DFT results

Compound & Space group & System & Theory & Result \\
\hline
Pt3Gd (111) surface & Pm-3m & d_slab = 4.7 Å & DFT (PBEsol) & density of states within about 0.2 eV of the Fermi level 1.062 states/eV per atom; spin polarisation near the Fermi level -1.60 %; largest spin moment on one atom 6.908 μB \\
Si5C2Ge3 (100) surface & Imm2 & d_slab = 5.2 Å & DFT-LDA & density of states within about 0.2 eV of the Fermi level 0.285 states/eV per atom \\
Ta2BP & R-3m & - & r2SCAN+rVV10 & density of states within about 0.2 eV of the Fermi level 0.354 states/eV per atom; mean Fermi velocity 4.755 10⁵ m/s \\
TiZrC2 (010) surface & Pmmn & d_slab = 6.8 Å & DFT (r2SCAN) & density of states within about 0.2 eV of the Fermi level 0.158 states/eV per atom \\